[LDA] GaNiV4 (Cmmm), (100) surface plane, film 9.8 angstroms in thickness: electronic DOS in a window of about ±0.2 eV centered on the Fermi energy = 1.077 states/eV per atom
[HSE06] Al3Pt2Ru2Ti (P4mm), (110) surface plane, film 8.7 angstroms in thickness: electronic DOS in a window of about ±0.2 eV centered on the Fermi energy = 0.338 states/eV per atom
[HSE06] Pt2FeTa (I4/mmm), (100) surface plane, film 5.7 angstroms in thickness: electronic DOS in a window of about ±0.2 eV centered on the Fermi energy = 0.474 states/eV per atom, spin polarization near EF = 1.25 %, largest local spin magnetic moment μ_spin = 3.551 μB
[r2SCAN] AlAuHf (P-62m), (10-10) surface plane, film 11.7 angstroms in thickness: electronic DOS in a window of about ±0.2 eV centered on the Fermi energy = 0.573 states/eV per atom
[PBEsol] Au2Ti (I4/mmm), (101) surface plane, film 9.5 angstroms in thickness: electronic DOS in a window of about ±0.2 eV centered on the Fermi energy = 1.045 states/eV per atom, spin polarization near EF = 11.24 %, largest local spin magnetic moment μ_spin = 0.388 μB
[PBEsol] CuNiO2 (C2/m), (100) surface, 4.8 Å film: electronic DOS in a window of about ±0.2 eV centered on the Fermi energy = 0.544 states/eV per atom, spin polarization near EF = -21.02 %, largest local spin magnetic moment μ_spin = 1.164 μB
[HSE06] Pt2Zn4AlSi (P-6m2), (11-20) surface, 8.4 Å film: electronic DOS in a window of about ±0.2 eV centered on the Fermi energy = 0.176 states/eV per atom
[PBEsol] PtNb4Ta5 (P4/mmm): electronic DOS in a window of about ±0.2 eV centered on the Fermi energy = 1.064 states/eV per atom
[r²SCAN+rVV10] Ni2PdSc3 (P4/mmm), (110) surface plane, film 6.7 angstroms in thickness: electronic DOS in a window of about ±0.2 eV centered on the Fermi energy = 0.686 states/eV per atom
[r2SCAN] La2RhGa (P21/m), (010) surface, 5.9 Å film: electronic DOS in a window of about ±0.2 eV centered on the Fermi energy = 0.845 states/eV per atom
[HISS+SOC] CrTa3 (P4/mmm), (110) surface plane, film 8.9 angstroms in thickness: electronic DOS in a window of about ±0.2 eV centered on the Fermi energy = 0.620 states/eV per atom
[PBEsol] Ni2FeMn (R3m), (11-20) surface plane, film 4.9 angstroms in thickness (remark: doubtful): electronic DOS in a window of about ±0.2 eV centered on the Fermi energy = 1.317 states/eV per atom, spin polarization near EF = -30.96 %, largest local spin magnetic moment μ_spin = 3.130 μB